magnesium zinc oxide MgZnO2 [R-3m, no. 166], gold incorporated on the zinc sublattice (Au(Zn)), under -1.5% of biaxial strain in the (0001) plane ({111} on the underlying cubic axes), 6.25% Au | r2SCAN | total spin moment ms of the cell: 1 μB | maximum site-projected spin moment: 0.487 μB
zincblende CdTe [F-43m, no. 216], manganese incorporated on the cadmium sublattice (Mn(Cd)), 1 in 16 | RPBE | total spin moment ms of the cell: 5 μB | maximum site-projected spin moment: 4.548 μB
In4TeSe2S [R3m, no. 160], neutral indium vacancy (V(In)) (site 3 of 4), 32-atom cell | PBE+D3(BJ) (remark: doubtful: the moment doesn't fit the electron count, so bands are partly filled on this k-mesh) | total spin moment ms of the cell: 0.527 μB | maximum site-projected spin moment: 0.028 μB
nickel lead sulfide Ni3Pb2S2 [R-3m, no. 166], neutral lead vacancy (V(Pb)) (8-fold site), 28-atom cell | PBEsol (remark: doubtful) | total spin moment ms of the cell: 0.478 μB | maximum site-projected spin moment: 0.041 μB